Calculated properties

KBa₂PuO₆ [P2₁/c, #14] by r2SCAN -> energy above hull (E_hull) 0.0 meV per atom, crystal binding energy relative to isolated atoms 5.28 eV per atom, D_calc 6.15 g/cm^3, formation energy with SOC -2.830 eV per atom